Calculated properties

| Compound | System | Functional | Remark | Result |
|---|---|---|---|---|
| wurtzite polymorph of ZnO missing 6.25% of its lattice oxygen with the resulting vacancies uncompensated | unstrained Zn48O45 supercell | r2SCAN+rVV10 | - | mean Born effective charge of Zn (perpendicular to c) 2.03 e; mean Born effective charge of Zn (along c) 2.09 e; mean Born effective charge of O (perpendicular to c) -2.17 e; mean Born effective charge of O (along c) -2.23 e |
| Si(110), with one H on each top Si atom, after replacing 4.8 H per nm² by F | reaction H(surface) + HF(g) → F(surface) + H2(g), 1.25 nm² cell | rev-vdW-DF2//r2SCAN+rVV10 | r2SCAN+rVV10 missed its lab check on metals | mean reaction energy (from zero up to this coverage) -0.97 eV; mean reaction energy (from 2.4 per nm² up to this coverage) -0.96 eV |
| BuNH2 adsorbed on Ru(0001), with a full layer of H in fcc hollows | coverage 0.99 per nm², intact | r2SCAN+rVV10 | - | deformation energy of the surface 0.25 eV; deformation energy of the adsorbate 0.08 eV; interaction energy of the deformed adsorbate and surface -1.10 eV; nonlocal dispersion term of the adsorption energy -0.50 eV |
| the gas-phase ligand exchange MoOF4 + BH3 → MoH(O)F3 + BH2F | - | PBE0-D3(BJ)//ωB97X-D3(BJ) | not checked against measurements | reaction enthalpy at 298 K -38.7 kJ/mol |
| the second transition state in the aqueous cleavage of the Si-N bond of Si(NH2)2F-NHSiH3 (a cluster model of silicon nitride) by water | no further explicit waters, etchant at 1 mol/L, associative path; at this point: H transfer | ωB97M-V/SMD//B3LYP-D4 | - | Si-N Wiberg bond order (bond to the leaving group) 0.43; intrinsic atomic orbital charge on the central Si 1.81 e; intrinsic atomic orbital charge on the leaving N -1.08 e |
| amorphous oxide of Ga and Zn in the atomic ratio 1:2 | O vacancy (charge +1; the missing O was bonded to 2 Ga and 2 Zn; nearest metals Zn at 1.7 Å, Ga at 1.8 Å, Ga at 2.2 Å, Zn at 2.9 Å and Ga at 3.6 Å) | HSE06 on r2SCAN geometries | not checked against measurements; a learned potential made the glass; this form is never the stable one in HSE06 | standard deviation of the whole ESR pattern from In, Ga and H hyperfine splittings 44.5 mT; standard deviation of the whole ESR pattern from In, Ga and H hyperfine splittings (without the nucleus that adds most) 1.7 mT; participation ratio of the spin (as a share of a cell of about 160 atoms) 0.050 |
| amorphous oxide of In and Zn in the atomic ratio 1:1 | O atom (bonded to 1 In and 3 Zn; 2.85 Å from the defect) at interstitial H (charge -1; as H on metal; nearest metals Zn at 1.6 Å, In at 1.9 Å, Zn at 2.4 Å, Zn at 2.7 Å and In at 2.8 Å) | LAK on r2SCAN geometries | such values missed their lab check; a learned potential made the glass; usually not the lowest form at this charge | quadrupole coupling C_Q of ¹⁷O 2.47 MHz |
| Cl⁺ fragment ion production via e⁻ + BCl(NH3) → B(NH3) + Cl⁺ + 2e⁻ in the gas phase | - | CCSD(T)//ωB97X-D3(BJ) | not checked against measurements | thermochemical threshold energy at 0 K 17.78 eV |
| SiO2(101) (α-cristobalite, 4.9 NH2 nm⁻²) | C atom (in C9H24HfN3; bonded to 2 H, N and C; one of 3 alike) of the adsorbed product of the step N-H* + Hf(NEtMe)4 → N-Hf(NEtMe)3* + HNEtMe, adsorption density 0.61 nm⁻² | HSE06 ΔSCF on r2SCAN+rVV10 geometries | its lab check passed, but had no case like this; one of several forms of this termination; the surface is metastable, as it has a lower form; the product may have lower forms | core-level C 1s binding energy (from the vacuum level of the adsorbate-free surface, calibrated to one measured line) 289.87 eV |
| monoclinic hafnium(IV) oxide | Cr_Hf, charge state -2, total spin 2, approximate point group C1 | PBEsol on HSE06 geometries | - | net spin on all the Cr atoms 3.59 electrons; net spin on all the Hf atoms 0.10 electrons; net spin on all the O atoms 0.31 electrons |
| amorphous oxide with a metal composition of In:Ga:Zn = 10:1:1 | O atom (bonded to 3 In and 1 Zn at 2.01 to 2.36 Å), quenched structure 1, no defects | r2SCAN with semicore states | such values missed their lab check; a learned potential made the glass | quadrupole coupling C_Q of ¹⁷O -2.69 MHz |
| amorphous oxide of In and Zn in the atomic ratio 1:2 | Zn atom (bonded to 4 O; 3.50 Å from the defect) at an O vacancy holding two H (charge +2; as one H on metal and a hydroxyl; the missing O was bonded to 2 In and 2 Zn; nearest metals Zn at 1.9 Å, In at 2.0 Å, In at 2.3 Å, Zn at 3.0 Å and Zn at 3.5 Å) | LAK on r2SCAN geometries | such values missed their lab check; a learned potential made the glass | quadrupole coupling C_Q of ⁶⁷Zn 29.3 MHz |